Computed values

formula & case & functional & remark & thermochemical threshold energy at 0 K [eV] \\
\hline
gas-phase dissociative ionization e⁻ + AlH(NMe2)2 → Al(NMe2)2 + H⁺ + 2 e⁻ & - & r2SCAN-D4//ωB97X-D3(BJ) & not checked against measurements & 17.12 \\
gas-phase dissociative electron attachment e⁻ + SnEt2Cl2 → SnEt2Cl⁻ + Cl & - & ωB97M-V//ωB97X-D3(BJ) & not checked against measurements & 1.78 \\
gas-phase ion-pair dissociation e⁻ + MnBr(CO)5 → Mn(CO)5⁺ + Br⁻ + e⁻ & - & PBE0-D3(BJ)//ωB97X-D3(BJ) & not checked against measurements & 6.98 \\
electron-impact dissociative attachment of CFBrI gas forming CFI and Br⁻ & - & B2GP-PLYP-D3(BJ)//ωB97X-D3(BJ) & not checked against measurements & -1.12 \\
gas-phase ion-pair formation e⁻ + Ta(NEt2)2 → Ta(NEt2)⁻ + NEt2⁺ (rearranged) + e⁻ & - & r2SCAN-D4//ωB97X-D3(BJ) & not checked against measurements & 8.89 \\
ZrCl3⁻ formation through loss of neutral NCO in DEA to gaseous ZrCl3(NCO) & - & r2SCAN-D4//ωB97X-D3(BJ) & not checked against measurements; a ground state's spin is unsure & 3.68 \\
gas-phase dissociative ionization e⁻ + Nb(NtBu)Br → NbBr⁺ + NtBu + 2 e⁻ & - & r2SCAN-D4//ωB97X-D3(BJ) & not checked against measurements & 12.51 \\
the gas-phase dissociative ionization e⁻ + AlF3(SMe2) → AlF3 + Me2S⁺ + 2 e⁻ & - & PBE0-D3(BJ)//ωB97X-D3(BJ) & not checked against measurements & 9.77 \\
gas-phase dissociative electron attachment e⁻ + Mo(MeCp)(CO)2(NO) → Mo(MeCp)(CO)2 + NO⁻ & - & PBE0-D3(BJ)//ωB97X-D3(BJ) & not checked against measurements & 3.26 \\
gas-phase ion-pair dissociation e⁻ + POI → PI⁺ + O⁻ + e⁻ & - & CCSD(T)//ωB97X-D3(BJ) & not checked against measurements & 13.41 \\
gas-phase EI fragmentation SeF5 + e⁻ → [SeF4]⁺ + F + 2e⁻ & - & ωB97M-V//ωB97X-D3(BJ) & not checked against measurements & 13.61 \\
the gas-phase dissociative electron attachment e⁻ + Co(C2H4) → Co⁻ + C2H4 & - & ωB97M-V//ωB97X-D3(BJ) & not checked against measurements; a ground state's spin is unsure; spin-contaminated & -0.19 \\
gas-phase dissociative ionization e⁻ + SiF3(hfac) → SiF2(hfac)⁺ + F + 2 e⁻ & hfac: hexafluoroacetylacetonato & r2SCAN-D4//ωB97X-D3(BJ) & not checked against measurements & 12.36 \\
gas-phase dissociative electron attachment e⁻ + Ir(C5Me5)(CO)2 → Ir(C5Me5)(CO)⁻ + CO & - & B2GP-PLYP-D3(BJ)//ωB97X-D3(BJ) & not checked against measurements & 1.63 \\
gas-phase ion-pair formation e⁻ + AsHMe2 → AsMe2⁺ + H⁻ + e⁻ & - & B2GP-PLYP-D3(BJ)//ωB97X-D3(BJ) & not checked against measurements & 10.29 \\
gas-phase dissociative ionization e⁻ + TiMeCl3 → TiCl3⁺ + CH3 + 2 e⁻ & - & PBE0-D3(BJ)//ωB97X-D3(BJ) & not checked against measurements & 11.14 \\
gas-phase dissociative ionization e⁻ + LaMe2(OH) → LaMe2⁺ + OH + 2 e⁻ & - & r2SCAN-D4//ωB97X-D3(BJ) & not checked against measurements & 10.32 \\
gas-phase EI fragmentation NbCl5(PH3) + e⁻ → [NbCl4(PH3)]⁺ + Cl + 2e⁻ & - & r2SCAN-D4//ωB97X-D3(BJ) & not checked against measurements & 10.35 \\
gas-phase ion-pair dissociation e⁻ + HfCl(NH2)3 → Hf(NH2)3⁺ + Cl⁻ + e⁻ & - & r2SCAN-D4//ωB97X-D3(BJ) & not checked against measurements & 7.73 \\
gas-phase dissociative ionization e⁻ + PH2(OiPr) → PH2⁺ + OiPr + 2 e⁻ & - & ωB97M-V//ωB97X-D3(BJ) & not checked against measurements & 13.11 \\
dissociative electron ionisation of isolated Al(OH)3 (products: Al(OH)2, OH⁺, 2 e⁻) & - & CCSD(T)//ωB97X-D3(BJ) & not checked against measurements & 18.49 \\
gas-phase dissociative ionization e⁻ + HfCp(OMe) → HfCp + OCH3⁺ (rearranged) + 2 e⁻ & - & r2SCAN-D4//ωB97X-D3(BJ) & not checked against measurements & 12.59 \\
GeH3⁻ formation through loss of neutral SiH3 in DEA to gaseous GeH3(SiH3) & - & CCSD(T)//ωB97X-D3(BJ) & not checked against measurements & 1.49 \\
the gas-phase dissociative ionization e⁻ + MoO2H2 → MoO2H⁺ (rearranged) + H + 2 e⁻ & - & PBE0-D3(BJ)//ωB97X-D3(BJ) & not checked against measurements & 10.82 \\